First-principles data

Calculations on C16H13N3S (space group P-1) with r²SCAN+rVV10 yield a B/G of 2.60, a speed of sound (longitudinal) of 3.74 km/s, a shear-wave speed c_s of 1.89 km/s, an average acoustic velocity of 2.12 km/s, a θ_D of 294 K and a glass limit of κ_lat of 0.91 W/(m K).
With DFT-r2SCAN, we obtain for Na2Si3O7 (space group P21/c) a B/G of 1.85, a speed of sound (longitudinal) of 6.25 km/s, a shear-wave speed c_s of 3.50 km/s, an average acoustic velocity of 3.90 km/s, a θ_D of 488 K and a glass limit of κ_lat of 1.3 W/(m K).
With DFT-r2SCAN, we obtain for Mn4SbAs3 (space group P-6m2) (remark: metallic, and in good metals electrons carry most of the heat) a B/G of 1.65, a speed of sound (longitudinal) of 4.22 km/s, a shear-wave speed c_s of 2.45 km/s, an average acoustic velocity of 2.71 km/s, a θ_D of 306 K and a glass limit of κ_lat of 0.73 W/(m K).
With DFT-r2SCAN, we obtain for Mg2Pt4Si3 (magnesium platinum silicide) (space group Cmce) (remark: metallic, and in good metals electrons carry most of the heat) a B/G of 3.64, a speed of sound (longitudinal) of 4.60 km/s, a shear-wave speed c_s of 2.06 km/s, an average acoustic velocity of 2.33 km/s, a θ_D of 277 K and a glass limit of κ_lat of 0.78 W/(m K).
Calculations on PdPt5P (palladium platinum phosphide) (space group P4/mmm) with DFT-r2SCAN (remark: metallic, and in good metals electrons carry most of the heat) yield a B/G of 4.61, a speed of sound (longitudinal) of 4.20 km/s, a shear-wave speed c_s of 1.72 km/s, an average acoustic velocity of 1.95 km/s, a θ_D of 234 K and a glass limit of κ_lat of 0.69 W/(m K).
With DFT-r2SCAN, we obtain for the Ti-Ni-Ir compound Ti2Ni3Ir3 (space group Pmmm) (remark: metallic, and in good metals electrons carry most of the heat) a B/G of 1.88, a speed of sound (longitudinal) of 5.68 km/s, a shear-wave speed c_s of 3.16 km/s, an average acoustic velocity of 3.52 km/s, a θ_D of 447 K and a glass limit of κ_lat of 1.2 W/(m K).
Calculations on CuCo3(PO4)4 (space group Pm) with r²SCAN+U yield a B/G of 1.22, a speed of sound (longitudinal) of 5.12 km/s, a shear-wave speed c_s of 3.20 km/s, an average acoustic velocity of 3.53 km/s, a θ_D of 467 K and a glass limit of κ_lat of 1.3 W/(m K).
Calculations on K2BaS12O12 (space group P2/c) with DFT-r2SCAN yield a B/G of 2.25, a speed of sound (longitudinal) of 3.16 km/s, a shear-wave speed c_s of 1.67 km/s, an average acoustic velocity of 1.86 km/s, a θ_D of 203 K and a glass limit of κ_lat of 0.49 W/(m K).
With r²SCAN+rVV10, we obtain for RbSc5Te8 (space group C2/m) a B/G of 1.70, a speed of sound (longitudinal) of 3.50 km/s, a shear-wave speed c_s of 2.01 km/s, an average acoustic velocity of 2.23 km/s, a θ_D of 211 K and a glass limit of κ_lat of 0.42 W/(m K).
With DFT-r2SCAN, we obtain for the La-Pd-Ga compound La3Pd3Ga8 (space group Immm) (remark: metallic, and in good metals electrons carry most of the heat) a B/G of 2.03, a speed of sound (longitudinal) of 4.37 km/s, a shear-wave speed c_s of 2.38 km/s, an average acoustic velocity of 2.66 km/s, a θ_D of 294 K and a glass limit of κ_lat of 0.70 W/(m K).
With r²SCAN+U, we obtain for Ca2Ta2VO8 (space group C2/c) a B/G of 2.57, a speed of sound (longitudinal) of 5.52 km/s, a shear-wave speed c_s of 2.79 km/s, an average acoustic velocity of 3.13 km/s, a θ_D of 404 K and a glass limit of κ_lat of 1.2 W/(m K).
Calculations on Y3CuSi3 (yttrium copper silicide) (space group C2/m) with DFT-r2SCAN (remark: metallic, and in good metals electrons carry most of the heat) yield a B/G of 1.40, a speed of sound (longitudinal) of 6.18 km/s, a shear-wave speed c_s of 3.74 km/s, an average acoustic velocity of 4.14 km/s, a θ_D of 453 K and a glass limit of κ_lat of 1.0 W/(m K).
Calculations on GdRuGe (gadolinium ruthenium germanide) (space group Pnma) with DFT-r2SCAN (remark: metallic, and in good metals electrons carry most of the heat) yield a B/G of 2.40, a speed of sound (longitudinal) of 4.50 km/s, a shear-wave speed c_s of 2.33 km/s, an average acoustic velocity of 2.61 km/s, a θ_D of 291 K and a glass limit of κ_lat of 0.72 W/(m K).
Calculations on the Sr-Zn-Ga-Sn compound Sr2Zn4Ga3Sn (space group P-4m2) with DFT-r2SCAN (remark: metallic, and in good metals electrons carry most of the heat) yield a B/G of 1.78, a speed of sound (longitudinal) of 4.08 km/s, a shear-wave speed c_s of 2.31 km/s, an average acoustic velocity of 2.57 km/s, a θ_D of 277 K and a glass limit of κ_lat of 0.63 W/(m K).
Calculations on InAsF6 (space group R-3) with DFT-r2SCAN yield a B/G of 2.82, a speed of sound (longitudinal) of 2.63 km/s, a shear-wave speed c_s of 1.29 km/s, an average acoustic velocity of 1.45 km/s, a θ_D of 174 K and a glass limit of κ_lat of 0.47 W/(m K).
Calculations on the La-Pt-Zn-In compound La2PtZnIn (space group P21/m) with DFT-r2SCAN (remark: metallic, and in good metals electrons carry most of the heat) yield a B/G of 2.23, a speed of sound (longitudinal) of 3.35 km/s, a shear-wave speed c_s of 1.77 km/s, an average acoustic velocity of 1.98 km/s, a θ_D of 199 K and a glass limit of κ_lat of 0.44 W/(m K).
Calculations on the Ca-Zn-Al compound Ca3Zn4Al7 (space group C2/m) with DFT-r2SCAN (remark: metallic, and in good metals electrons carry most of the heat) yield a B/G of 1.42, a speed of sound (longitudinal) of 5.98 km/s, a shear-wave speed c_s of 3.60 km/s, an average acoustic velocity of 3.99 km/s, a θ_D of 444 K and a glass limit of κ_lat of 1.0 W/(m K).
With DFT-r2SCAN, we obtain for Ca5Al2Si2N8 (space group Pbcn) a B/G of 1.67, a speed of sound (longitudinal) of 8.78 km/s, a shear-wave speed c_s of 5.06 km/s, an average acoustic velocity of 5.62 km/s, a θ_D of 714 K and a glass limit of κ_lat of 1.9 W/(m K).
Calculations on LaMnC2 (space group Amm2) with DFT-r2SCAN (remark: metallic, and in good metals electrons carry most of the heat) yield a B/G of 1.49, a speed of sound (longitudinal) of 6.20 km/s, a shear-wave speed c_s of 3.69 km/s, an average acoustic velocity of 4.08 km/s, a θ_D of 497 K and a glass limit of κ_lat of 1.3 W/(m K).
Calculations on ErMnO3 (erbium manganese oxide) (space group Pnma) with r²SCAN+U yield a B/G of 2.26, a speed of sound (longitudinal) of 5.97 km/s, a shear-wave speed c_s of 3.15 km/s, an average acoustic velocity of 3.52 km/s, a θ_D of 470 K and a glass limit of κ_lat of 1.4 W/(m K).
Calculations on TiGeTe6 (space group C2/m) with r²SCAN+rVV10 yield a B/G of 1.60, a speed of sound (longitudinal) of 2.72 km/s, a shear-wave speed c_s of 1.59 km/s, an average acoustic velocity of 1.76 km/s, a θ_D of 169 K and a glass limit of κ_lat of 0.34 W/(m K).
Calculations on the Ni-Ga-Al compound NiGa4Al (space group I4/mcm) with DFT-r2SCAN (remark: metallic, and in good metals electrons carry most of the heat) yield a B/G of 1.65, a speed of sound (longitudinal) of 5.21 km/s, a shear-wave speed c_s of 3.02 km/s, an average acoustic velocity of 3.35 km/s, a θ_D of 399 K and a glass limit of κ_lat of 1.0 W/(m K).
Calculations on CdAl4P4Se (space group R3m) with DFT-r2SCAN yield a B/G of 1.98, a speed of sound (longitudinal) of 6.51 km/s, a shear-wave speed c_s of 3.58 km/s, an average acoustic velocity of 3.99 km/s, a θ_D of 425 K and a glass limit of κ_lat of 0.97 W/(m K).
With DFT-r2SCAN, we obtain for the Hf-Pt-Al compound Hf2Pt9Al (space group P4/mmm) (remark: metallic, and in good metals electrons carry most of the heat) a B/G of 2.42, a speed of sound (longitudinal) of 4.51 km/s, a shear-wave speed c_s of 2.33 km/s, an average acoustic velocity of 2.61 km/s, a θ_D of 310 K and a glass limit of κ_lat of 0.82 W/(m K).